CoPtNi (space group I4mm), (110) surface, 9.3 Å film by DFT (PBEsol) -> mean density of states in a window of roughly ±0.2 eV centred on E<sub>F</sub> 1.266 states/eV per atom, spin polarization near the Fermi level -67.50 %, largest on-site spin moment 1.956 μB
In<sub>2</sub>NAs (space group P3m1, No. 156) by PBE+D3(BJ) -> mean density of states in a window of roughly ±0.2 eV centred on E<sub>F</sub> 0.189 states/eV per atom, avg. Fermi velocity v<sub>F</sub> 3.899 10⁵ m/s
hexagonal diamond Sn (space group P6<sub>3</sub>/mmc, No. 194) by DFT (PBEsol) -> mean density of states in a window of roughly ±0.2 eV centred on E<sub>F</sub> 0.051 states/eV per atom
TiSn<sub>2</sub>Se<sub>6</sub> (space group C2/m, No. 12) by DFT-LDA -> mean density of states in a window of roughly ±0.2 eV centred on E<sub>F</sub> 0.321 states/eV per atom
W<sub>6</sub>Mo (space group C2/m, No. 12), (110)-oriented surface, slab thickness = 8.7 Å by r2SCAN+SOC -> mean density of states in a window of roughly ±0.2 eV centred on E<sub>F</sub> 0.703 states/eV per atom
Ba<sub>3</sub>Al<sub>2</sub>Si<sub>2</sub> (space group Immm, No. 71), (010)-oriented surface, slab thickness = 7.7 Å by vdW-DF-cx -> mean density of states in a window of roughly ±0.2 eV centred on E<sub>F</sub> 0.594 states/eV per atom
Ca<sub>2</sub>N, (11-20) film, around 9 angstroms thick, outermost calcium swapped out for magnesium by DFT (PBEsol) -> mean density of states in a window of roughly ±0.2 eV centred on E<sub>F</sub> 0.357 states/eV per atom
theta-Al<sub>2</sub>Cu (space group I4/mcm, No. 140) by SCAN -> mean density of states in a window of roughly ±0.2 eV centred on E<sub>F</sub> 0.326 states/eV per atom
Cu<sub>3</sub>Bi<sub>2</sub> (space group P-3m1, No. 164), sheet, 2-layer slab by PBE+D3 (remark: doubtful) -> mean density of states in a window of roughly ±0.2 eV centred on E<sub>F</sub> 0.396 states/eV per atom
Ta<sub>6</sub>Mo (space group C2/m, No. 12), (001)-oriented surface, slab thickness = 7.2 Å by DFT (PBE) -> mean density of states in a window of roughly ±0.2 eV centred on E<sub>F</sub> 1.044 states/eV per atom
CeAgSb<sub>2</sub> (space group P4/nmm, No. 129), (100)-oriented surface, slab thickness = 4.4 Å by r2SCAN meta-GGA -> mean density of states in a window of roughly ±0.2 eV centred on E<sub>F</sub> 0.366 states/eV per atom, largest on-site spin moment 0.994 μB
In, (0001) film, around 14 angstroms thick, outermost indium swapped out for germanium by DFT (PBE) (remark: doubtful) -> mean density of states in a window of roughly ±0.2 eV centred on E<sub>F</sub> 0.516 states/eV per atom
CoNiSi4 (space group R-3m), (11-20) surface, 5.7 Å film by DFT (PBE) (remark: doubtful) -> mean density of states in a window of roughly ±0.2 eV centred on E<sub>F</sub> 0.584 states/eV per atom
Bi2Te3-type In<sub>2</sub>Te<sub>3</sub>, sheet, 1L by DFT-LDA -> mean density of states in a window of roughly ±0.2 eV centred on E<sub>F</sub> 0.419 states/eV per atom
Ti<sub>2</sub>NbN<sub>3</sub> (space group I4/mmm, No. 139) by DFT-LDA -> mean density of states in a window of roughly ±0.2 eV centred on E<sub>F</sub> 0.416 states/eV per atom
TiBi<sub>2</sub>AlO<sub>6</sub> (space group R-3, No. 148) by DFT (PBEsol) -> mean density of states in a window of roughly ±0.2 eV centred on E<sub>F</sub> 0.319 states/eV per atom
L12 Ni<sub>3</sub>Fe, (111)-oriented surface, slab thickness = 4.1 Å by DFT (PBE) (remark: doubtful) -> mean density of states in a window of roughly ±0.2 eV centred on E<sub>F</sub> 1.242 states/eV per atom
rock-salt TiN, (001)-oriented surface, slab thickness = 10.6 Å by rev-vdW-DF2 -> mean density of states in a window of roughly ±0.2 eV centred on E<sub>F</sub> 0.442 states/eV per atom
PtPdGeSi (space group Pmn2<sub>1</sub>, No. 31) by DFT (PBEsol) -> mean density of states in a window of roughly ±0.2 eV centred on E<sub>F</sub> 0.252 states/eV per atom
LaIr<sub>2</sub>Si<sub>2</sub> (space group P4/nmm, No. 129), (100)-oriented surface, slab thickness = 6.3 Å by DFT (PBEsol) -> mean density of states in a window of roughly ±0.2 eV centred on E<sub>F</sub> 0.567 states/eV per atom
SrFe2As2 (space group I4/mmm), (101) surface, 11.3 Å film by DFT (PBE) (remark: doubtful) -> mean density of states in a window of roughly ±0.2 eV centred on E<sub>F</sub> 0.620 states/eV per atom, spin polarization near the Fermi level -13.71 %, largest on-site spin moment 2.072 μB
TiPtSiGe (space group Pmn2<sub>1</sub>, No. 31), (100)-oriented surface, slab thickness = 5.5 Å by DFT (PBE) -> mean density of states in a window of roughly ±0.2 eV centred on E<sub>F</sub> 0.829 states/eV per atom
NbW (space group Cmme, No. 67) by WC -> mean density of states in a window of roughly ±0.2 eV centred on E<sub>F</sub> 0.649 states/eV per atom
Th<sub>2</sub>SiGe (space group Pmc2<sub>1</sub>, No. 26) by r2SCAN meta-GGA -> mean density of states in a window of roughly ±0.2 eV centred on E<sub>F</sub> 0.470 states/eV per atom